Simulation summary

detailed balance with unit sticking on r²SCAN+rVV10//rev-vdW-DF2 predicts that adsorbed CH₂CHNH₂ on Co/Si-terminated CoSi₂(110) (remark: the same calculation in rev-vdW-DF2 missed its lab check on binding energies) has a log10 of the rate constant for desorption in s⁻¹ at 200 °C of 0.1, a log10 of the rate constant for desorption in s⁻¹ at 300 °C of 3.3 and a log10 of the rate constant for desorption in s⁻¹ at 400 °C of 5.5.
HSEsol gives Ga-site Os in hexagonal gallium nitride (charge-state-specific ground-state geometry) (remark: not checked against measurements) a trace of the relaxation volume tensor for q = +1, EF at the VBM of 3.6 Å³, a trace of the relaxation volume tensor for q = +1, EF at the CBM of 9.4 Å³, a ∂E^f/∂ε_biax, (001) plane, tensile ε > 0, q = +1, EF = VBM of -128 meV/% and a strain derivative of the defect formation energy under uniaxial tension along [100], charge state +1, Fermi level at the VBM of -43 meV/%.
RPBE//rev-vdW-DF2 predicts that Ta(CH₃O)₅* on the N-terminated ε-TaN(101̄1) surface (remark: the same calculation in rev-vdW-DF2 missed its lab check; some starts fell apart, so it may be short-lived) has an Ead (negative = bound) of -2.05 eV and a formation energy relative to Ta(s), CH₄(g), H₂O(g) and H₂(g) of 1.20 eV.
RPBE//rev-vdW-DF2 gives NH2NH adsorbed on Ru(0001) precovered with 9.8 CO per nm² (1.02 nm² cell) (remark: the same calculation in rev-vdW-DF2 missed its lab check on clean surfaces) a ΔE_form (ref. NH₃(g) and H₂(g)) of 1.15 eV and a coverage-induced change in adsorption energy from the clean surface (positive if weaker) of 0.06 eV.
r²SCAN on HSE06 geometries gives the Ge-O pair (Ge(Zr)–Oᵢ) in baddeleyite (zirconia) (charge +1, spin 1/2, about C1 symmetry, nucleus: Ge with 6 O at 1.84 to 1.97 Å, part of the defect, 2.69 Å from the atom with the most spin) a ⁷³Ge NQCC (eQV_zz/h) of -12.7 MHz and an atomic spin population (Voronoi partitioning) of -0.005 electrons.
LDA predicts that anatase TiO2 with 1 Bi for Ti and 1 F for O in 16 formula units (lowest arrangement found, stress-free, space group P1, the ideal anatase cell's axes a ≤ b, single domain at 0 K and fixed strain) (remark: the same calculation in r2SCAN+rVV10 missed its lab check; functionals give different space groups; the cell is polar, so this may be a frozen ferroelectric's response) has a lowest eigenvalue of ε(0) of 27.0, a median eigenvalue of the static permittivity tensor εs of 43.5 and a max. principal static k-value of 91.3.
LAK with a full core hole on r²SCAN geometries predicts that an O atom (neighbours Ga at 1.96 Å (which has 5 O), Zn at 2.04 Å (5 O), In at 2.11 Å (6 O), Ga at 2.16 Å (5 O)) in amorphous oxide with a metal composition of In:Ga:Zn = 1:3:2 (quenched structure 8, no defects, broadening of 1 eV, energy axis shifted so the ZnO peak matches experiment) (remark: not checked against measurements; a learned potential made the glass) has an O K-edge σ_abs at peak 1 of 4 of 0.93 Mb, an O K-edge XAS peak cross-section (peak 2 of 4) of 0.76 Mb, an O K-edge XANES peak cross-section (peak 3 of 4) of 0.56 Mb and a σ_peak (O K-edge, peak 4 of 4) of 0.46 Mb.
r2SCAN gives Zn substituting for Ru at the Σ3 (111)[1-10] symmetric tilt grain boundary in CsCl-type RuAl (substituting for Ru 1.2 Å from the boundary plane, one solute atom per 0.62 nm²) (remark: not checked against measurements) an energy of the segregated solute minus that of the solute on a substitutional site in bulk RuAl of -0.08 eV.